DFT results

Formula & Space group & Case & Method & Result \\
\hline
YNi4In & F-43m & (100) surface, no spin & r2SCAN meta-GGA & specific surface energy 1.73 J/m² \\
rutile-type PdF2 & P42/mnm & - & r2SCAN meta-GGA & net magnetization 0.00 μB per atom \\
YPt$_{3}$ & R$\bar{3}$m & interstitial H atom & r2SCAN meta-GGA & interstitial hydrogen binding energy 0.31 eV; relaxation volume of one H interstitial 3.7 Å^3; change in total cell magnetisation on addition of one hydrogen atom 0.00 μB \\
GaAlAsP & P3m1 & - & HSE06 hybrid DFT & calculated smallest direct band-gap energy E$_{g}$,dir 1.95 eV \\
YCoC & P4$_{2}$/mmc & - & r2SCAN+rVV10 & volume 15.2 Å3/atom \\
Tm$_{3}$Ni$_{2}$In$_{4}$ & P$\bar{3}$m1 & - & r2SCAN meta-GGA & ρ 9.37 g/cm^3; E$_{compound}$ − E$_{competing}$ phases 94 meV/atom; D(E$_{F}$) 0.29 per eV per atom \\
Si: silicon with 3 O added and 1 Si removed, structure 23282b & - & - & PBEsol & energy relative to the starting structure 0.69 eV \\
KYO$_{2}$ & R$\bar{3}$m & - & HSE06 hybrid DFT & calculated smallest direct band-gap energy E$_{g}$,dir 5.82 eV \\